DFT results

According to transition-state theory on rev-vdW-DF2//r²SCAN+rVV10, MoCl5 adsorbed on a full inhibitor layer of (dimethylamino)trimethylsilane (bound by SiMe3(NMe2) + H* → SiC3H9* + C2H7N; 2.5 per nm²), less one molecule per cell, on amorphous Si2N2O (1.7 NH2/nm², 3.4 OH/nm², 3.4 NH/nm²) (1.18 nm² cell, gas at 10 Pa) (remark: not checked against measurements; one patch of a glass that a learned potential made; the slab has a lower form; with estimated vibrations) has a log₁₀ of the equilibrium fractional surface coverage of the undissociated molecule at 400 °C, reactions excluded of -9.0.